DFT results

* Co7Ga (Fm-3m), neutral Co monovacancy (next to 10 Co and 2 Ga), Ga-rich limit, 32-atom supercell: DFT-PBEsol E_form 1.50 eV
* InGa3Se3S, neutral Ga on the In site in a sheet, 32 atoms per supercell, pure elements as reference: PET-OMAD-S+D3(BJ) (machine-learned potential) E_form -0.39 eV